DFT results

An O atom (bonded to 2 Ga and 2 Zn; to 2 Ga and 1 Zn without the defect; 3.24 Å from the defect) at an O vacancy (charge +2; the missing O was bonded to 1 Ga and 2 Zn; nearest metals Zn at 2.3 Å, Zn at 3.0 Å, Ga at 3.4 Å, Zn at 3.5 Å and Ga at 3.6 Å) in am-InGaZnO$_4$ was studied in DFT (r2SCAN) (remark: not checked against measurements; a learned potential made the glass; includes a lasting rearrangement of the glass; without the cell's charged background, about 0.2 eV higher per unit of positive charge; with the core hole its sign may differ), where its initial-state contribution to the O 1s binding energy shift from the average over O atoms in the defect-free film equals 0.72 eV and its O 1s binding energy shift in the initial-state approximation, relative to the same atom without the defect equals 0.69 eV.